Computed values

rev-vdW-DF2 predicts that a bilayer of α-In2Se3-type Ga2Te3 (fourfold side down) on α-In2Se3-type Ga2Te3 (fourfold side up) in AcBbA AbBcA stacking (sites lettered from the bottom, anions in capitals) (remark: not checked against measurements; rough, as the gap is nearly or fully closed; a layer's own planes slip at some shifts, so it may keep its form only by symmetry; sensitive to the choice of valence shells) has an energy difference from the AcBbA BcCaB-stacked bilayer of 93.68 meV per unit cell and a d_int (distance between the layers' facing atomic planes) of 4.217 Å.